Simulation summary

When the aqueous conversion of [Cu(CN)2(H2O)2]⁻ (roughly seesaw, singlet, ligand bound by 2 C) to [Cu(CN)2(H2O)]⁻ (T-shaped, singlet, ligand bound by 2 C) (balanced by liquid water; ligand, in any protonation state: cyanide) is calculated with LC-ωPBE-D3(BJ)/SMD//B3LYP-D4 with no outer waters (remark: not checked against measurements), the standard Gibbs energy change at 25 °C is -13.9 kJ/mol.
We ran r2SCAN-D4/SMD//B3LYP-D4 with no outer waters on the aqueous conversion of [Mo(OH)4(H2O)2] (distorted octahedral, triplet) to [MoO(OH)2(H2O)2] (square pyramidal, singlet) (balanced by liquid water) (remark: not checked against measurements) and found that its standard Gibbs energy change at 25 °C is 43.4 kJ/mol.
We ran r2SCAN-D4/SMD//B3LYP-D4 with no outer waters on the aqueous conversion of [Hf(HO2)(OH)3(H2O)2] (distorted pentagonal bipyramidal, singlet, ligand bound by 1 O and 1 OH, protonated at coordinated O) to [Hf(O2)(OH)2(H2O)3] (pentagonal bipyramidal, singlet, ligand bound by 2 O) (balanced by liquid water; ligand, in any protonation state: peroxide) (remark: not checked against measurements) and found that its standard Gibbs energy change at 25 °C is -7.6 kJ/mol.
When the aqueous conversion of [Fe(C3H2O4)2(H2O)2]⁻ (octahedral, sextet, ligand bound by 4 carboxyl O) to [Fe(C3H2O4)2(H2O)3]⁻ (octahedral, sextet, ligand bound by 3 carboxyl O) (balanced by liquid water; ligand, in any protonation state: malonate) is calculated with PBE0-D3(BJ)/SMD//B3LYP-D4 with no outer waters (remark: not checked against measurements), the standard Gibbs energy change at 25 °C is 35.5 kJ/mol.
When the aqueous conversion of [TiO(CH4N2O)(OH)2(H2O)2] (distorted octahedral, singlet, ligand bound by 1 carbonyl O) to [TiO(CH4N2O)(OH)2] (tetrahedral, singlet, ligand bound by 1 carbonyl O) (balanced by liquid water; ligand, in any protonation state: urea) is calculated with r2SCAN-D4/SMD//B3LYP-D4 with no outer waters (remark: not checked against measurements), the standard Gibbs energy change at 25 °C is -2.2 kJ/mol.
When the aqueous conversion of [In(SO4)(H2O)5]⁺ (octahedral, singlet, ligand bound by 1 sulfuryl O) to [In(SO4)(H2O)6]⁺ (pentagonal bipyramidal, singlet, ligand bound by 1 sulfuryl O) (balanced by liquid water; ligand, in any protonation state: sulfate) is calculated with ωB97M-V/SMD//B3LYP-D4 with 12 explicit outer waters and a learned potential's vibrations (remark: not checked against measurements; unsure by about 10 kJ/mol), the standard Gibbs energy change at 25 °C is 40.0 kJ/mol.
We ran r2SCAN-D4/SMD//B3LYP-D4 with no outer waters on the reaction [HfCl₂(OH)₃(H₂O)]⁻ (octahedral, singlet) → [HfCl₂(OH)₃]⁻ (trigonal bipyramidal, singlet) in water (balanced by liquid water) (remark: not checked against measurements) and found that its standard Gibbs energy change at 25 °C is 18.4 kJ/mol.
When the aqueous conversion of [RuO2(OH)(H2O)2]⁺ (trigonal bipyramidal, singlet) to [RuO(OH)3(H2O)2]⁺ (octahedral, singlet) (balanced by liquid water) is calculated with ωB97M-V/SMD//B3LYP-D4 with no outer waters (remark: not checked against measurements; a closed shell was kept, though an open one is lower), the standard Gibbs energy change at 25 °C is 19.2 kJ/mol.
When the aqueous conversion of [Ga(C3H6NO2)(H2O)4]²⁺ (octahedral, singlet, ligand bound by 1 amine N and 1 carboxyl O) to [Ga(C3H7NO2)(OH)(H2O)3]²⁺ (octahedral, singlet, ligand bound by 2 carboxyl O, protonated at amine N) (balanced by liquid water; ligand, in any protonation state: L-alaninate) is calculated with LC-ωPBE-D3(BJ)/SMD//B3LYP-D4 with no outer waters (remark: not checked against measurements), the standard Gibbs energy change at 25 °C is 20.2 kJ/mol.
When the aqueous conversion of [Pb(C6H4O2)(H2O)2] (seesaw, singlet, ligand bound by 2 phenolic O) to [Pb(C6H4O2)(H2O)] (trigonal pyramidal, singlet, ligand bound by 2 phenolic O) (balanced by liquid water; ligand, in any protonation state: catecholate) is calculated with ωB97M-V/SMD//B3LYP-D4 with 12 explicit outer waters and a learned potential's vibrations (remark: not checked against measurements; unsure by about 10 kJ/mol), the standard Gibbs energy change at 25 °C is 6.0 kJ/mol.
When the aqueous conversion of [HfF3(OH)(H2O)2] (octahedral, singlet) to [HfF3(OH)(H2O)4] (dodecahedral, singlet) (balanced by liquid water) is calculated with ωB97M-V/SMD//B3LYP-D4 with 12 explicit outer waters and a learned potential's vibrations (remark: not checked against measurements; unsure by about 10 kJ/mol), the standard Gibbs energy change at 25 °C is 17.0 kJ/mol.
When the aqueous conversion of [PbCl(OH)(H2O)2] (seesaw, singlet) to [PbCl(OH)(H2O)] (trigonal pyramidal, singlet) (balanced by liquid water) is calculated with PBE0-D3(BJ)/SMD//B3LYP-D4 with no outer waters (remark: not checked against measurements), the standard Gibbs energy change at 25 °C is -7.7 kJ/mol.
When the aqueous conversion of [WO(O2)2(H2O)2] (distorted pentagonal bipyramidal, singlet, ligand bound by 4 O) to [WO(O2)2(H2O)] (pentagonal pyramidal, singlet, ligand bound by 4 O) (balanced by liquid water; ligand, in any protonation state: peroxide) is calculated with ωB97M-V/SMD//B3LYP-D4 with no outer waters (remark: not checked against measurements), the standard Gibbs energy change at 25 °C is 15.1 kJ/mol.
When the aqueous conversion of [Co(C3H6NO2)(H2O)4]⁺ (octahedral, quartet, ligand bound by 1 amine N and 1 carboxyl O) to [Co(C3H6NO2)(H2O)3]⁺ (trigonal bipyramidal, quartet, ligand bound by 1 amine N and 1 carboxyl O) (balanced by liquid water; ligand, in any protonation state: β-alaninate) is calculated with PBE0-D3(BJ)/SMD//B3LYP-D4 with no outer waters (remark: not checked against measurements), the standard Gibbs energy change at 25 °C is 11.7 kJ/mol.
When the aqueous conversion of [ZnCl3(H2O)]⁻ (tetrahedral, singlet) to [ZnCl3(H2O)2]⁻ (trigonal bipyramidal, singlet) (balanced by liquid water) is calculated with ωB97M-V/SMD//B3LYP-D4 with 12 explicit outer waters and a learned potential's vibrations (remark: not checked against measurements; unsure by about 10 kJ/mol), the standard Gibbs energy change at 25 °C is 17.0 kJ/mol.
We ran r2SCAN-D4/SMD//B3LYP-D4 with no outer waters on the aqueous conversion of [ScF(OH)(H2O)4]⁺ (octahedral, singlet) to [ScF(OH)(H2O)5]⁺ (pentagonal bipyramidal, singlet) (balanced by liquid water) (remark: not checked against measurements) and found that its standard Gibbs energy change at 25 °C is 15.6 kJ/mol.